Calculated properties

K2RbH2F (I4/mmm) (+1.5% biaxial strain in the (001) plane) was studied in HSE06, where its calculated band-gap energy equals 4.8 eV.
In<sub>2</sub>Al<sub>4</sub>P<sub>3</sub>Sb<sub>3</sub> (P3m1, no. 156) was studied in BEEF-vdW, where its calculated band-gap energy equals 0.0 eV.
Within r2SCAN+rVV10, Y<sub>3</sub>RuAl<sub>3</sub>Sn<sub>2</sub> (P-62m, no. 189) is found to have a calculated band-gap energy of 0.0 eV.
ordered Mg<sub>0.2</sub>Cd<sub>0.2</sub>Hg<sub>0.6</sub>S (R3m, no. 160) was studied in HSE06, where its calculated band-gap energy equals 1.1 eV.
ordered Ga<sub>0.25</sub>In<sub>0.5</sub>Al<sub>0.25</sub>N (Cmmm, no. 65) was studied in B1WC, where its calculated band-gap energy equals 1.7 eV.
Within HSE06, CdSnSSe (P-6m2) (on the lattice of CdPbSSe) is found to have a calculated band-gap energy of 0.4 eV.
CaScCu<sub>2</sub>Pb<sub>2</sub> (P-3m1, no. 164) (biaxial ε<sub>∥</sub> = +1.5%, (0001) plane) was studied in HSE06, where its calculated band-gap energy equals 0.0 eV.
Within r2SCANh, Ca<sub>2</sub>Cd<sub>2</sub>AsS<sub>2</sub>Cl (Imm2, no. 44) is found to have a calculated band-gap energy of 1.4 eV.